Simulation summary

Compound	Symmetry	Case	Theory	Result
Co4Ni8Zn3Ga	Pm-3m	-	DFT (r2SCAN)	formation energy per atom -0.06 eV per atom
WCu3As4	No. 164	spin polarization neglected	r2SCAN+rVV10	cell volume per atom 16.3 A^3/atom